According to PET-OMat-S (machine-learned potential), GeSi2C2Sn (Imm2, no. 44) (under biaxial strain of -0.75% in the (010) plane) has a cell volume per atom of 15.2 Å3/atom.